First-principles data

- gaseous ZrCl3(hfac), name: trichloro(hexafluoroacetylacetonato)zirconium: G0W0@ωB97X-D3(BJ)//ωB97X-D3(BJ) (remark: not checked against measurements) ionisation energy of occupied level 25, counted from the highest, degenerate levels grouped 24.5 eV, ionisation energy of occupied level 26, counted from the highest, degenerate levels grouped 24.6 eV, ionisation energy of occupied level 27, counted from the highest, degenerate levels grouped 24.7 eV, ionisation energy of occupied level 28, counted from the highest, degenerate levels grouped 25.0 eV, ionisation energy of occupied level 29, counted from the highest, degenerate levels grouped 26.6 eV, ionisation energy of occupied level 30, counted from the highest, degenerate levels grouped 33.8 eV
- gaseous Ir(iPr-amd)(C2H4), name: (N,N'-diisopropylacetamidinato)(ethylene)iridium: G0W0@ωB97X-D3(BJ)//ωB97X-D3(BJ) (remark: not checked against measurements) ionisation energy of occupied level 25, counted from the highest, degenerate levels grouped 23.5 eV, ionisation energy of occupied level 26, counted from the highest, degenerate levels grouped 25.0 eV, ionisation energy of occupied level 27, counted from the highest, degenerate levels grouped 26.9 eV, ionisation energy of occupied level 28, counted from the highest, degenerate levels grouped 29.3 eV
- gaseous CoCp(CO)(OH2), name: aqua(carbonyl)(cyclopentadienyl)cobalt: G0W0@ωB97X-D3(BJ)//ωB97X-D3(BJ) (remark: not checked against measurements; a ground state's spin is unsure) ionisation energy of occupied level 25, counted from the highest, degenerate levels grouped 19.8 eV, ionisation energy of occupied level 26, counted from the highest, degenerate levels grouped 22.0 eV, ionisation energy of occupied level 27, counted from the highest, degenerate levels grouped 26.4 eV, ionisation energy of occupied level 28, counted from the highest, degenerate levels grouped 33.4 eV, ionisation energy of occupied level 29, counted from the highest, degenerate levels grouped 34.2 eV
- gaseous PtOCl2, name: dichlorooxoplatinum: G0W0@ωB97X-D3(BJ)//ωB97X-D3(BJ) (remark: not checked against measurements; a ground state's spin is unsure) ionisation energy of occupied level 25, counted from the highest, degenerate levels grouped 25.5 eV, ionisation energy of occupied level 26, counted from the highest, degenerate levels grouped 29.8 eV, ionisation energy of occupied level 27, counted from the highest, degenerate levels grouped 32.1 eV
- gaseous Ir(EtCp)(CO)2, name: dicarbonyl(ethylcyclopentadienyl)iridium: G0W0@ωB97X-D3(BJ)//ωB97X-D3(BJ) (remark: not checked against measurements) ionisation energy of occupied level 25, counted from the highest, degenerate levels grouped 27.7 eV, ionisation energy of occupied level 26, counted from the highest, degenerate levels grouped 33.9 eV
- gaseous W(NtBu)2(NMe2)2, name: bis(tert-butylimido)bis(dimethylamido)tungsten (BTBMW): G0W0@ωB97X-D3(BJ)//ωB97X-D3(BJ) (remark: not checked against measurements) ionisation energy of occupied level 25, counted from the highest, degenerate levels grouped 27.0 eV
- gaseous Co(tmeda), name: (tetramethylethylenediamine)cobalt: G0W0@ωB97X-D3(BJ)//ωB97X-D3(BJ) (remark: not checked against measurements; a ground state's spin is unsure) ionisation energy of occupied level 25, counted from the highest, degenerate levels grouped 20.6 eV, ionisation energy of occupied level 26, counted from the highest, degenerate levels grouped 22.1 eV, ionisation energy of occupied level 27, counted from the highest, degenerate levels grouped 23.3 eV, ionisation energy of occupied level 28, counted from the highest, degenerate levels grouped 24.6 eV, ionisation energy of occupied level 29, counted from the highest, degenerate levels grouped 28.8 eV, ionisation energy of occupied level 30, counted from the highest, degenerate levels grouped 29.4 eV
- gaseous Mo(CO)4(py), name: tetracarbonyl(pyridine)molybdenum: G0W0@ωB97X-D3(BJ)//ωB97X-D3(BJ) (remark: not checked against measurements) ionisation energy of occupied level 25, counted from the highest, degenerate levels grouped 30.2 eV, ionisation energy of occupied level 26, counted from the highest, degenerate levels grouped 32.9 eV, ionisation energy of occupied level 27, counted from the highest, degenerate levels grouped 33.9 eV
- gaseous MoCl4(NEtMe), name: tetrachloro(ethylmethylamido)molybdenum: G0W0@ωB97X-D3(BJ)//ωB97X-D3(BJ) (remark: not checked against measurements) ionisation energy of occupied level 25, counted from the highest, degenerate levels grouped 25.3 eV, ionisation energy of occupied level 26, counted from the highest, degenerate levels grouped 29.2 eV